DFT results

Compound	Symmetry	Case	Method	Density of states within about 0.4 eV of the Fermi level [states/eV per atom]	Spin polarisation near the Fermi level [%]	Net spin moment of the cell [μB]	Largest spin moment on one atom [μB]
diiron trioxide (Fe$_{2}$O$_{3}$)	R$\bar{3}$c, no. 167	point defect W$_{\mathrm{Fe}}$, 1-in-16 replacement	MS-B86bl	0.318	-63.05	36	3.865